According to r²SCAN, against HSE06's band edges, interstitial H in ZrO2 in Pca21 has a donor ionisation energy (EC − ED) of 1.62 eV, a min(ET − EV, EC − ET) for the deepest defect level of 1.62 eV, an acceptor ionization energy ΔEA from the valence band edge of 3.87 eV and a formation energy of interstitial H⁺ with the Fermi level at the valence band maximum (H₂ gas reference) of -1.88 eV.
At the r²SCAN+rVV10 level, monoclinic KAsBr₄ in #15 shows a mean atomic volume of 32.1 Å^3/atom.
According to r²SCAN, tetragonal PrCu₂Si₂ in #139 has a formation energy per atom of -0.61 eV/atom.
At the r²SCAN level, the (001) surface of Sc3AuN in Imma shows a γ_surf of 1.72 J/m2.
According to r²SCAN with the RPA's correction, Er3NiAl3Ge2 in P-62m has a RPA-corrected average energy of a set of vacancies of 1.46 eV.
At the r²SCAN+rVV10 level, FeGa2F9 in P-3m1 shows a formation energy per atom of -2.80 eV/atom.
At the r²SCAN+rVV10 level, Au3SnP7 in P21/m shows a formation energy per atom of -0.13 eV/atom.
At the r²SCAN level, monoclinic Ag₈Zn₄MnSc₃F₂₈ in #6 shows a mean atomic volume of 13.8 Å^3/atom.
At the r²SCAN level, Ti4AlCO2 in P63/mmc shows a shear modulus μ of 123 GPa and a Young's modulus (Y) of 305 GPa.
According to r²SCAN+U, monoclinic CaV₅O₇ in #4 has a bulk modulus of 181 GPa.
At the r²SCAN level, cubic vanadium monoboride in #225 shows a net spin moment of 0.00 μB/atom.
At the r²SCAN+rVV10 level, the (021) facet of monoclinic aluminum trichloride in #12 shows a γ_surf of 0.23 J/m2.